Calculations on the v(O)-v(O) complex in sinoite (disilicon dinitride oxide) (charge -2, atom: N with 3 Si at 1.70 to 1.76 Å, 2.7 Å from the defect) with DFT-r2SCAN (remark: the vacancy's electrons may be shared out unevenly) yield a ground-state partial charge on nitrogen from Bader analysis of -2.35 e and a change in N Bader charge relative to the perfect crystal of -0.04 e.